Simulation summary

Within PBEsol on HSE06 geometries, the mean line of the regular O atoms inside the amorphous HfO2 in a stack of HfO2/SiO2 on (001) Si0.5Ge0.5 coherently strained to silicon (remark: one small model of the interface; the alloy is an ordered stand-in) is found to have a standard deviation over atoms of the initial-state O 1s shift of 0.23 eV.